[N12] Fe3SiZr2 (P63/mmc), (10-10)-oriented surface, 12.8 Å slab (remark: doubtful: it includes the strain energy of another functional's geometry): surface energy γ = 2.77 J/m^2
[HSE] Ru5Rh (Cm), (010) surface, 8.1 Å film (remark: doubtful: it includes the strain energy of another functional's geometry): surface energy γ = 3.63 J/m^2
[r²SCAN] Mo8Ru (I4/mmm), (110)-oriented surface, 6.6 Å slab: electronic density of states near the Fermi level (within about 0.2 eV) = 1.124 states/eV per atom
[r²SCAN] AuInSb (F-43m): electronic density of states near the Fermi level (within about 0.4 eV) = 0.509 states/eV per atom
[r²SCAN] AlB2-type B2Zr, (10-11)-oriented surface, 10.8 Å slab: electronic density of states near the Fermi level (within about 0.2 eV) = 0.256 states/eV per atom
[HSE] Ti3CrN4 (R-3m), (11-20) surface, 5.9 Å film (remark: doubtful: it includes the strain energy of another functional's geometry): surface energy γ = 3.05 J/m^2
[HSE] CsTiO6I (P312): calculated widest band gap in the vicinity of the Fermi level = 3.796 eV, calculated energy gap between occupied and unoccupied states = 3.796 eV
[r²SCAN] AsGaInN (P3m1), Pb_In defect, 1 out of 9: a = 3.782 Å, unit-cell parameter c = 6.232 Å, avg. dopant–NN distance (3 neighbors) = 2.499 Å, volume change per atom = 1.837 %